At the HSE06 level, CsCoO2 in I-42d shows a calculated smallest direct band-gap energy E_g,dir of 2.91 eV and a density of 5.21 g/cm^3.